1. RuCp2 adsorbed on a free monolayer of MoS2, with one top S in 16 missing, coverage 0.72 per nm², intact: r2SCAN+rVV10 (remark: the gap nearly closes, so it's sensitive to the cell and method) minimum nonbonded H(ads)···Mo(surf) distance 3.37 angstrom